Crystal; Symmetry; Theory; Formation energy from the elements [eV/atom]
GeO8SiZr2; I-4m2; SCAN+rVV10; -3.22
iron nickel sulfide Fe3NiS6; R-3; PET-OMat-S (machine-learned potential); -0.34